When Cu2BaGeS4 (space group P3_121, trigonal) (+1.6% isotropic strain within the (0001) plane) is calculated with PBEsol (remark: without LO-TO splitting), the top zone-centre optical mode is 376 cm^-1. We ran BEEF-vdW on ZnPt3CaSr (space group R3m, rhombohedral) and found that its E_form is -0.84 eV/atom. When YCaPS (space group R3m, rhombohedral) is calculated with HLE16, the calculated band gap E_g is 1.37 eV. We ran B3PW91 on orthorhombic ZnGeN2 (space group Pna21) (+0.75% biaxial strain in the (001) plane) and found that its calculated E_g^dir is 3.518 eV. Measurements on unstrained ZnGeN2 (Pna21) find a band gap of 3.2 eV. When CuTlS (space group P4/nmm, tetragonal) (at the lattice parameters of TlCuSe) is calculated with rVV10, the calculated E_g^dir is 0.648 eV. When Ga2In2As3Sb (space group Amm2, orthorhombic) is calculated with PET-MAD-S 1.6 (machine-learned potential), the θ_D from elastic constants is 255.9 K. We ran PBEsol on LaYIn2Sc4Te4 (space group I4mm) and found that its volume per atom is 26.1 Å3/atom. We ran HISS on Ru2VZr (space group Fm-3m, cubic) and found that its volume per atom is 15.0 Å3/atom. We ran AM05 on RhIrRuW (space group Pmmm, orthorhombic) and found that its electronic DOS in a window of about ±0.2 eV centered on the Fermi energy is 0.488 states/eV per atom and its mean Fermi speed is 5.514 10⁵ m/s. We ran HSE06 on T2-Al2MgC2 and found that its calculated E_g^dir is 3.881 eV. When Ga4InMgS8 (space group F-43m, cubic) (-2% uniaxial strain parallel to [111]) is calculated with r²SCAN (remark: without LO-TO splitting), the top zone-centre optical mode is 386 cm^-1. We ran r2SCAN+rVV10+SOC on LaSeCl (space group Pmmn, orthorhombic) and found that its directional harmonic mean hole mass ⟨1/m_h*⟩⁻¹ is 0.686 m_e. When Ta2TiBaO8 (space group C2/m, monoclinic) is calculated with SevenNet-l3i5+D3(BJ) (machine-learned potential), the arithmetic mean of the Voigt and Reuss shear moduli is 25.22 GPa, the Young's modulus E in the Hill approximation is 62.09 GPa, the ν_VRH is 0.231, the polycrystalline P-wave velocity is 3.587 km s⁻¹, the polycrystalline shear wave velocity is 2.122 km s⁻¹ and the θ_D from elastic constants is 273.9 K. When WTa2HfO10 (space group P4, tetragonal) (at the lattice parameters of HfV2WO10) is calculated with PBEsol (remark: without LO-TO splitting), the top zone-centre optical mode is 1000 cm^-1. We ran PBEsol on Mg2SeTe (space group I-42d, tetragonal) and found that its highest Γ-point phonon frequency of the simulation cell is 299.8 cm^-1. When In2Bi2STe5 (space group R3m, rhombohedral) is calculated with r2SCAN+rVV10, the volumetric mass density is 6.902 g/cm3, the average nearest-neighbor distance is 2.938 Å, the unit-cell edge length a is 4.269 Å, the unit-cell parameter c is 60.27 Å and the average distance from the In site to its 6 nearest neighbors is 3.005 Å.